DFT results

When a free-standing HfO2 slab (parent phase: tetragonal P42/nmc, orientation: (100), cation layers: 8) (indexed on a 3.6 × 3.6 × 5.2 Å cell, bare) is calculated with r2SCAN+rVV10 (remark: not checked against measurements; the film left that phase as it relaxed, and what it became depends on the search), the excess stress per surface in the direction of the 5.16 Å cell edge (positive values tensile) is -7.76 N/m, the surface excess stress per side of the slab, at right angles to the 5.16 Å cell axis (negative if compressive) is 10.72 N/m and the magnitude of the excess shear force per unit length per face along the 5.16 Å cell edge is 0.04 N/m.